Computed values

Mg2Hg2ZnS5 [R3m], -0.75% biaxial strain in the (11-20) plane by DFT (PBEsol) => strain energy per atom 0.743 meV/atom, mean in-plane stress σ∥ (positive = tensile) -0.688 GPa
Bi4Te3S3 [Pmn21], +2.25% shear strain between [010] and [100] by PET-OMAD-S+D3(BJ) (machine-learned potential) (remark: doubtful: it relaxed to a cell whose proportions differ from the given one's by over 8%) => strain energy per atom 0.617 meV/atom, shear stress τ 0.329 GPa
Cd2MgSeTe2 [P3m1] by HSE06 hybrid DFT => cell parameter a 7.803 Å, unit cell dimension b 4.506 Å, c 11.05 Å, calculated density 4.988 g/cm3, average nearest-neighbor distance 2.738 Å, mean bond length at the Se site for 4-fold coordination 2.678 Å
AlN3Sc2 [Immm], -0.5% uniaxial strain along [001] by r2SCAN meta-GGA => frequency of the lowest Γ-point optical mode (negative values denote imaginary frequencies) -58.33 cm-1